Simulation summary

r²SCAN on r²SCAN+rVV10 geometries predicts that one H2 molecule in amorphous-phase SiO₂ (diffusion bottleneck of a single cell, in an Si6O6 ring, centered 2.3 Å from the closest atom of the guest-free glass, closest contact d(H–O) = 2.42 Å) (remark: not checked against measurements; a learned potential made the glass) has an E_a for permeation (highest transition state on the easiest route through the glass vs. the free gas) of 0.34 eV and an E_a for diffusion (highest transition state on the easiest route through the glass vs. the most stable site) of 0.38 eV.